Simulation summary

- low-cristobalite SiO2(101) (single-silanol coverage: 4.9 nm⁻²), band of the bend of OH bonded to Si (mixed with the motion of the slab's own bonds; the lower in wavenumber of 2 such; one mode per cell) at the reacting site after the step Mo(CO)6 → Mo(CO)5* + CO, 1.6 nm² cell: DFT-PBEsol (remark: such values missed their lab check in r2SCAN+rVV10; the product may have lower forms; less sure, as it couples to atoms that were held) harmonic frequency 811 cm-1